Computed values

Task: estimate the r²SCAN+rVV10 result for I4/mmm In(101) on Fm-3m Fe3Si(100), fit 2.
Answer: separation work 2.56 J/m^2, minimum distance across the interface d$_{min}$ 2.64 Å and contact potential difference Φ(In) − Φ(Fe$_{3}$Si) -0.288 eV

Task: estimate the r²SCAN+rVV10 result for cubic Nb$_{3}$Pt (100) with an orthorhombic Pt$_{3}$Ge$_{2}$ (101) overlayer, fit 2.
Answer: separation work 4.01 J/m^2, minimum distance across the interface d$_{min}$ 2.55 Å and contact potential difference Φ(Pt$_{3}$Ge$_{2}$) − Φ(Nb$_{3}$Pt) 1.23 eV

Task: estimate the r²SCAN+rVV10 result for orthorhombic Ca$_{3}$SiO (001) with a chalcopyrite AgInTe$_{2}$ (110) overlayer.
Answer: separation work 1.35 J/m^2, minimum distance across the interface d$_{min}$ 2.51 Å and interfacial dipole 2.36 eV

Task: estimate the r²SCAN+rVV10 result for cubic CrN (100) with a cubic Fe (100) overlayer.
Answer: minimum distance across the interface d$_{min}$ 1.93 Å and interfacial dipole 0.168 eV

Q: What does r²SCAN+rVV10 with HSE06 band edges give for the SiC (110) (F$\bar{4}$3m)/tetragonal Ca$_{4}$As$_{2}$O (101) heterojunction, fit 3?
A: The hole barrier from SiC into Ca$_{4}$As$_{2}$O is -1.65 eV and the electron barrier from Ca$_{4}$As$_{2}$O into SiC is -1.28 eV.

Q: What does r²SCAN+rVV10 give for P63/mmc V2AlC(0001) on Pn-3m Cu2O(111)?
A: The minimum distance across the interface d$_{min}$ is 1.97 Å and the interfacial dipole is 0.307 eV.

Q: What does r²SCAN+rVV10 give for orthorhombic PdS$_{2}$ (001) with a WC-type MoP (0001) overlayer?
A: The minimum distance across the interface d$_{min}$ is 2.36 Å and the interfacial dipole is -0.679 eV.

Task: estimate the r²SCAN+rVV10 result for cubic HfN (100) with a hexagonal Nb$_{2}$AlC (0001) overlayer.
Answer: separation work 2.95 J/m^2, minimum distance across the interface d$_{min}$ 2.71 Å and contact potential difference Φ(Nb$_{2}$AlC) − Φ(HfN) 2.57 eV